First-principles data

Q: What does a collision-limit estimate on PBE0-D3(BJ) give for the gas-phase reaction B(iBu)3 → B(iBu)2 + iBu (remark: not checked against measurements)?
A: The log10 of the upper-bound first-order rate constant (s⁻¹) in the high-pressure limit at 200 °C is -22.5, the log10 of the upper-bound first-order rate constant (s⁻¹) in the high-pressure limit at 300 °C is -14.8 and the log10 of the upper-bound first-order rate constant (s⁻¹) in the high-pressure limit at 400 °C is -9.4.

Q: What does HSE06 ΔSCF on r2SCAN+rVV10 geometries give for a surface N atom (bonded to 2 Si; accepting an H bond from N; 1.8 Å below the adsorbate-free surface's top heavy atom) beside intact adsorbed BuNH2 on amorphous Si₃N₄ surface with 4.3 NH₂ and 4.3 NH groups per nm² (adsorbate coverage of 0.86 per nm²) (remark: its lab check passed, but had no case like this; one small patch, and a learned potential made the glass; the surface is metastable, as it has a lower form; a bond of the surface opens)?
A: The BE(N 1s) relative to E_vac of the surface prior to adsorption (single-line experimental calibration) is 399.46 eV and the N 1s CLS relative to the substrate component is -1.62 eV.

Task: estimate the r2SCAN with HSE06 band edges result for P incorporated on the O sublattice in corundum-type Ga₂O₃ (remark: an unsure finite-size correction; the host's gap may be too narrow; this method missed its lab check).
Answer: trap level Et − Ev (+5/+7) 1.78 eV and trap depth Ec − Et (+5/+7) 2.86 eV

Task: estimate the r2SCAN result for a free-standing (100) slab, 0.69 nm thick, of ZrN (Fm3̄m) (3 ML, T = 300 K, I ∥ [011], atomic-sphere projection).
Answer: layer-resolved ballistic conductance fraction (layer 1 from the top, mixed Zr–N plane) 29.0 % and layer-resolved ballistic conductance fraction (layer 2 from the top, mixed Zr–N plane) 41.9 %

Task: estimate the r2SCAN result for a substitutional nitrogen impurity (N_O) in amorphous In-Ga-Zn-O of composition In:Ga:Zn = 1:1:2 (O site originally coordinated by three Zn at 1.96, 1.97 and 2.12 Å and one In at 2.17 Å) (remark: a learned potential made the glass; not checked against measurements, and a related check on crystals missed; a single hole may be bound too weakly; one site in one model; the holes would rather be in the valence band).
Answer: trap depth Ec − Et (0/+1) 1.43 eV and trap level Et − Ev (0/+1) -0.15 eV

Q: What does r2SCAN+rVV10 give for an O atom (in C5H7O2; bonded to C, and to Hf of the surface; accepting an H bond from O) of reacted acetylacetone (enol) (split into C5H7O2 (on Hf) and H (on O)) on clean m-HfO₂(001) (adsorbate coverage of 0.95 per nm²) (remark: the surface is metastable, as it has a lower form; other products may be lower)?
A: The O-C bond distance is 1.29 Å, the O(adsorbate)-Hf(surface) bond distance is 2.14 Å, the H···A distance as acceptor A in O–H···A is 1.76 Å and the height h above the top non-H atom of the adsorbate-free slab is 0.8 Å.

Task: estimate the r2SCAN result for N on O's site in amorphous InGaZnO4 of low density (5.53 g/cm³) (at an O site originally bonded to Zn at 1.82 Å, Ga at 1.90 Å, In at 2.21 Å, In at 2.49 Å) (remark: a learned potential made the glass; not checked against measurements, and a related check on crystals missed; a single hole may be bound too weakly; one site in one model; the holes would rather be in the valence band).
Answer: trap depth Ec − Et (0/+1) 1.57 eV and trap level Et − Ev (0/+1) -0.32 eV

Q: What does harmonic transition-state theory on r2SCAN+rVV10//rev-vdW-DF2 give for the elementary step CHCCC* + * → CHC* + C2* on Al-terminated Al₃Ta(110) (remark: the same calculation in rev-vdW-DF2 missed its lab check on barriers)?
A: The log10 k_fwd (s⁻¹) at 200 °C is -5.2, the log10 k_fwd (s⁻¹) at 300 °C is -2.0, the log10 k_fwd (s⁻¹) at 400 °C is 0.2 and the log10 of the reverse reaction rate per site in s⁻¹ at unit coverages and 300 °C is 2.5.

Q: What does r2SCAN ΔSCF on r2SCAN+rVV10 geometries give for an I atom (bonded to Ti; accepting an H bond from O; one of 2 alike) of intact adsorbed TiI4 on amorphous SiO2 with 4.1 OH per nm² (coverage 0.69 per nm²) (remark: its lab check passed, but had no case like this; one small patch, and a learned potential made the glass; the surface is metastable, as it has a lower form)?
A: The BE(I 3d5/2) relative to E_vac of the surface prior to adsorption (single-line experimental calibration) is 624.74 eV.

Q: What does LDA give for Mn at the Σ11 (113) symmetric tilt boundary about [11̄0] in fcc Cu (substitutional at Cu site, 4.72 solute atoms/nm²)?
A: The magnetic moment of the Mn solute is 3.53 μ_B.

Task: estimate the r2SCAN+rVV10//rev-vdW-DF2 result for Ti(HI)(NH)(ads) → Ti(NH)(ads) + HI(ads) on mixed-terminated (N/Ti) TiN(100) (remark: this method puts whole depositions too far uphill).
Answer: ΔE_rxn (species adsorbed separately) 0.58 eV

Task: estimate the a mean-field microkinetic model on r2SCAN+rVV10//rev-vdW-DF2 (worse than guessing on published processes) result for RuSi thermal ALD (RuF₅/purge/Si₂H₆/purge) on RuSi(110) (CsCl-type, Ru/Si-terminated) (doses: 10 Pa for 2 s then 100 Pa for 10 s, with 5 s purges) (remark: this model missed its lab check; saturation is unsure, as dense layers rebuild the surface; self-limited growth, off the film's composition; the amount may depend on the film's assumed reach).
Answer: net Ru deposition per ALD cycle at 200 °C 12 atoms/nm², net Si deposition per ALD cycle at 200 °C 17 atoms/nm², net Ru deposition per ALD cycle at 300 °C 11 atoms/nm², net Si deposition per ALD cycle at 300 °C 16 atoms/nm², net Ru deposition per ALD cycle at 400 °C 9.5 atoms/nm² and net Si deposition per ALD cycle at 400 °C 14 atoms/nm²

Q: What does r2SCAN+rVV10//rev-vdW-DF2 give for cyclo[CCCCH(O)CHCH](ads) → CCHCHCH(O)CC(ads) on Mo(321) (remark: the same calculation in rev-vdW-DF2 missed its lab check; the barrier may be too low, as DFT didn't follow the whole path)?
A: The reaction barrier measured from the adsorbed reactant is 0.69 eV.

Q: What does HSE06 on r2SCAN+rVV10 geometries give for rock-salt AlN co-doped with 25 at.% Mg and 25 at.% Zr (cation basis) (zero pressure, one Al₂₄Mg₁₂Zr₁₂N₄₈ SQS) (remark: not checked against measurements)?
A: The ΔE_VBM with respect to the wurtzite phase (aligned at anion sites) is -0.07 eV and the conduction band minimum relative to that of the wurtzite phase, anion-aligned is -0.56 eV.

Q: What does rev-vdW-DF2 give for RuCl₂(CO) adsorbed on N-precovered Ru(0001) with 5.9 N atoms per nm² (cell cross-section 1.02 nm^2) (remark: this method missed its lab check on clean surfaces; the layer rearranges into a higher form than its reference, and a lower one may exist)?
A: The ΔE_form, energy zero set by solid Ru and CH₄, H₂O, HCl and H₂ gases is 0.48 eV.

Q: What does PBE0-D3(BJ)//ωB97X-D3(BJ) give for the gas-phase abstraction PtCl2(CO)2 + SiH3 → PtCl(CO)2 + SiH3Cl (remark: the same calculation in ωB97M-V missed its lab check on transition metals' reaction enthalpies; strong spin-orbit coupling is left out)?
A: The 298 K reaction enthalpy is -126.7 kJ/mol.

Task: estimate the HSE06-D3(BJ)//r2SCAN+rVV10 result for the etch reaction MnCl2(s) + 2 pyridine(g) → MnCl2(py)2(g) (py = pyridine) of MnCl₂ bulk (R-3m) (remark: only r2SCAN+rVV10 has a lab check's verdict).
Answer: overall reaction energy per removed atom 0.09 eV

Q: What does RPBE give for MoSi₂ (I4/mmm) (C11b structure, (110)[11̄1] shear, all other stress components relaxed)?
A: The true stress in shear at 21% strain is 26.4 GPa, the true stress in shear at 24.5% strain is 27.3 GPa, the true stress in shear at 28% strain is 26.8 GPa and the true stress in shear at 31.5% strain is 24.9 GPa.

Q: What does ωB97M-V//ωB97X-D3(BJ) give for the gas-phase dissociation Ti(CH2SiMe3)Cl3⁺ → Ti(CH2SiMe3)Cl2⁺ (rearranged) + Cl (remark: not checked against measurements; the ion is at best metastable)?
A: The D(0 K) is 1.74 eV.

Q: What does harmonic transition-state theory on optB88-vdW//rev-vdW-DF2 give for the reaction cod* → cyclo[CH2CH2CHCHCH2CHCHCH]* + H* on Al-terminated θ-CuAl2(001) (cod: 1,5-cyclooctadiene) (remark: the same calculation in rev-vdW-DF2 missed its lab check on barriers)?
A: The log10 k_fwd (s⁻¹) at 200 °C is 1.8, the log10 k_fwd (s⁻¹) at 300 °C is 3.6, the log10 k_fwd (s⁻¹) at 400 °C is 4.9, the log10 of the reverse reaction rate per site in s⁻¹ at unit coverages and 300 °C is 4.1 and the log10 of the reactive sticking coefficient at 300 °C is -2.4.

Task: estimate the TASK result for a V_O defect in the vicinity of the polar-face 4H-SiC/nitrided SiO₂ interface (nitrided SiO₂/4H-SiC(0001) interface 1 (Si face), 4.6 Å into the a-SiO₂, site coordinated by 2 Si) (remark: one site in one model; shallow levels aren't counted).
Answer: most stable charge state from the VBM to the CBM of 4H-SiC 0.00 e

Task: estimate the r2SCAN with spin–orbit coupling + Boltzmann transport with a constant relaxation time result for LuPdGa₂ (Cmcm) (crystal structure from r2SCAN, cell edges a, c, b in order of increasing length) (remark: the same calculation in r2SCAN missed its lab check on Hall coefficients for a constant mean free path).
Answer: low-field Hall coefficient R0 for H ∥ a at T = 295 K 2.50 ×10⁻¹⁰ m³/C, ordinary low-field Hall coefficient RH for B ∥ b at 295 K (negative for electrons) 5.46 ×10⁻¹⁰ m³/C, weak-field ordinary Hall constant at 295 K for a c-axis field (positive if hole-like) 4.07 ×10⁻¹⁰ m³/C and ordinary RH at 295 K (low-field limit, directional average, negative if electron-like) 4.01 ×10⁻¹⁰ m³/C

Q: What does HSE06 ΔSCF on r2SCAN+rVV10 geometries give for a Zr atom (bonded to 4 N, and to 2 Si of the surface) of intact adsorbed Zr(NMe2)4 on bare (100)-oriented silicon surface with asymmetric dimers in a primitive (2×2) pattern (adsorbate coverage of 0.85 per nm²) (remark: not checked against measurements; less sure, as electrons probably drifted into a level that the hole pulls down; less sure for a transition metal in a compound)?
A: The core-level Zr 3d5/2 binding-energy shift (relative to Zr bonded to 4 N in gaseous Zr(NMe2)4) is 0.49 eV.

Task: estimate the HSE06 result for Hf incorporated on the Zn sublattice in ordered inverse spinel Zn₂SnO₄ (P4₁22) (Wyckoff 4a site, 6-fold coordinated by O, mean neighbour distance 2.13 Å).
Answer: distance between Hf and its nearest neighbor O in the +2 charge state 2.02 Å and off-center distance of the Hf dopant, charge state +2 0.05 Å

Q: What does rev-vdW-DF2 give for the decomposition of adsorbed NH to adsorbed atomic H and N on silicon-terminated IrSi(011) (b < a < c axis convention) (remark: not checked against measurements)?
A: The ΔE_rxn (species adsorbed separately) is 0.69 eV.

Task: estimate the HSE06 on r2SCAN geometries result for Ge (Fd-3m) with Bi on 3.12% of the Ge sites (1.4×10²¹ cm⁻³) (periodic array of neutral dopants, at the undoped r2SCAN lattice, no spin-orbit coupling, conduction band edge taken at L) (remark: not checked against measurements).
Answer: doped-to-undoped band velocity ratio at the Fermi surface, corrected for supercell band folding 1.01, spectral weight of the unfolded band at the Fermi surface 85 %, Bi character of the band at the Fermi surface 8.6 % and fraction of the band on the replaced host atom prior to doping, at the Fermi surface 3.1 %

Task: estimate the LDA result for rutile TiO2 with 1 Zr for Ti in 8 formula units ((101) film clamped to the lattice of RuO2, space group P1, the ideal rutile cell's axes, single domain at 0 K and fixed strain) (remark: the same calculation in r2SCAN+rVV10 missed its lab check; a very soft mode makes the permittivity uncertain normal to the film; functionals disagree on whether it's polar; for one orientation of the dopants; the cell is polar, so this may be a frozen ferroelectric's response; undoped rutile TiO2 comes out much too soft).
Answer: mean static relative permittivity 230, through-thickness static relative permittivity 356, static relative permittivity along the a axis 290, static permittivity εb 167 and total (ionic + electronic) dielectric constant in the c direction 233

Q: What does HSE06 give for Sb on Mo's site in free-standing monolayer 2H-MoS2 (remark: such values missed their lab check)?
A: The trap level Et − Ev (0/+1) is 0.24 eV, the trap depth Ec − Et (0/+1) is 1.99 eV, the defect level ε(+1/0) with respect to the vacuum level is -6.14 eV, the trap level Et − Ev (−1/0) is 1.08 eV, the trap depth Ec − Et (−1/0) is 1.14 eV and the defect level ε(0/-1) with respect to the vacuum level is -5.30 eV.

Q: What does r2SCAN give for Al₃Lu(111) (L1_2, Cu3Au prototype) with one F* adsorbate per cell (surface unit cell of area 120 Å²) (remark: not checked against measurements)?
A: The k∥-conserving fraction of electron reflection is 0.83 and the electron interband reflection coefficient is 0.31.

Task: estimate the ωB97X-D3(BJ) result for gaseous PS2⁺ (singlet, rearranged, cation of: phosphorus disulfide).
Answer: minimum internuclear distance r_min(P–S) 1.981 Å and sulfur–phosphorus–sulfur angle 66 °

Task: estimate the r2SCAN result for a Si dangling bond (backed by one Ge, one O and one Si) with added SH near the interface of HfO2/SiO2 on Si0.75Ge0.25(001) strained to Si (depth 0.6 Å in Si₀.₇₅Ge₀.₂₅ from interface 1, upper Si₀.₇₅Ge₀.₂₅(001)/SiO₂ interface) (remark: one site in one model; the site was built around H, so may be tight; a lower structure may be missing; not checked against measurements).
Answer: passivation reaction energy (negative if exothermic) exchanging atoms with orthorhombic S8 and H2 molecules (Fermi level at mid-gap of Si0.75Ge0.25) -1.44 eV and passivation reaction energy (negative if exothermic) from H2S, releasing 1/2 H2 (Fermi level at mid-gap of Si0.75Ge0.25) -1.16 eV

Q: What does LAK on r2SCAN geometries give for a Zn atom (bonded to 5 O; 3.73 Å from the defect) at an O vacancy holding two H (charge 0; as two H on metals; the missing O was bonded to 1 In, 1 Ga and 2 Zn; nearest metals Ga at 1.8 Å, Zn at 1.8 Å, Zn at 2.5 Å, In at 2.9 Å and Zn at 3.5 Å) in amorphous InGaZnO_x (In/Ga/Zn molar ratio 1/3/6) (remark: such values missed their lab check; a learned potential made the glass; includes a lasting rearrangement of the glass)?
A: The ⁶⁷Zn quadrupole coupling constant (C_Q) is -11.4 MHz.